Compound & Symmetry & System & Method & Remark & Energy of substitution [eV] \\
\hline
monoclinic CuGe$_2$As$_3$ & Cm & S-on-As substitution (S$_\text{As}$) (next to 2 Cu and 2 Ge), 1 of 15 replaced & HSE06 & doubtful: it includes the strain energy of another functional's geometry & 0.03 \\
monoclinic hafnium trisulfide (HfS$_3$) & P2$_1$/m & C-on-S substitution (C$_\text{S}$) (site 2 of 3), 1 of 24 replaced & HSE06 & doubtful: it includes the strain energy of another functional's geometry & 4.11 \\
monoclinic ordered Mg$_{0.5}$Cd$_{0.5}$Se$_{0.75}$Te$_{0.25}$ & C2 & S-on-Se substitution (S$_\text{Se}$) (site 2 of 2), 1 of 12 replaced & PBEsol+D3(BJ) & doubtful: it includes the strain energy of another functional's geometry & -0.49 \\
orthorhombic barium titanate (BaTiO$_3$) & C222$_1$ & Rb-on-Ba substitution (Rb$_\text{Ba}$) (site 2 of 2), 1 of 6 replaced & MACE-MPA-0 (machine-learned potential) & - & 3.66 \\
trigonal AlCuY & P31m & In-on-Al substitution (In$_\text{Al}$), 1 of 9 replaced & r2SCAN+SOC & - & 0.04 \\
Fr2KCdF6 & I4/m & S-on-F substitution (site 1 of 2), site fraction 1/18 & r2SCAN+D3(BJ)-ATM & doubtful: it includes the strain energy of another functional's geometry & 4.12 \\
GaAl5PAs5 & Pmm2 & Sb substituting for P, 1 in 4 & r2SCAN & - & 0.96 \\
stannite CZTS & - & Ag-on-Zn substitution (Ag$_\text{Zn}$), 1 of 4 replaced & PET-MAD-S 1.6 (machine-learned potential) & - & 1.59 \\
cubic perovskite MoBaO$_3$ & Pm$\bar{3}$m & Ca-on-Mo substitution (Ca$_\text{Mo}$), 1 of 8 replaced & rev-vdW-DF2 & doubtful & -2.36 \\
V5Se4 & I4/m & La substituting for V (12-fold site), 1 in 15 & HSE06 & - & 4.13 \\
triclinic Ga$_7$P$_2$As$_2$Sb$_3$ & P1 & Zn-on-Ga substitution (Zn$_\text{Ga}$) (next to 4 Sb), 1 of 14 replaced & r2SCAN+D3(BJ) & - & 0.45 \\
rhombohedral GaPt$_3$O$_8$ & R$\bar{3}$m & Si-on-Ga substitution (Si$_\text{Ga}$), 1 of 4 replaced & PET-OMat-S (machine-learned potential) & doubtful: it includes the strain energy of another functional's geometry & -3.21 \\
layered hexagonal MoMgN$_2$ & - & Pd-on-Mg substitution (Pd$_\text{Mg}$), 1 of 8 replaced & AM05 & doubtful: it includes the strain energy of another functional's geometry & 5.02 \\
hexagonal Y$_5$Ge$_3$ & P6$_3$/mcm & Pt-on-Ge substitution (Pt$_\text{Ge}$), 1 of 12 replaced & vdW-DF2 & doubtful: it includes the strain energy of another functional's geometry & -0.53 \\
In4N2PSb & Amm2 & Te substituting for Sb, 1 in 4 & PBEsol & - & -0.45 \\
triclinic Zn$_5$Cd$_2$Te$_7$ & P1 & Cu-on-Zn substitution (Cu$_\text{Zn}$) (site 2 of 5), 1 of 10 replaced & HSE06 & doubtful: it includes the strain energy of another functional's geometry & 1.48 \\
r-boron nitride & R3m & Si-on-N substitution (Si$_\text{N}$), 1 of 32 replaced & SCAN+rVV10 & - & 9.12 \\
orthorhombic ordered Mg$_{1.5}$Cd$_{0.5}$SnO$_4$ & Imm2 & Cl-on-O substitution (Cl$_\text{O}$) (next to 1 Cd, 2 Mg and 1 Sn), 1 of 16 replaced & HSE06 & doubtful: it includes the strain energy of another functional's geometry & 3.43 \\
tetragonal manganese mononitride (MnN) & I4/mmm & P-on-N substitution (P$_\text{N}$), 1 of 16 replaced & r2SCAN & - & 2.49 \\
Hf4ZrN4 & I4/m & Ti substituting for Hf, 1 in 16 & HSE06 & doubtful: it includes the strain energy of another functional's geometry & 0.07 \\
L12 Ru$_3$Nb & Pm$\bar{3}$m & La-on-Nb substitution (La$_\text{Nb}$), 1 of 8 replaced & PBEsol & doubtful & 2.13 \\
hexagonal WSTe & P$\bar{6}$m2 & As-on-Te substitution (As$_\text{Te}$), 1 of 8 replaced & LDA & doubtful: it includes the strain energy of another functional's geometry & 0.20 \\
alpha-As2Te3 & C2/m & Al substituting for As (3-fold site), 1 in 12 & r2SCAN+D3(BJ) & - & -0.79 \\
fluorite calcium fluoride & - & Cd-on-Ca substitution (Cd$_\text{Ca}$), 1 of 16 replaced & r2SCAN & - & 5.27 \\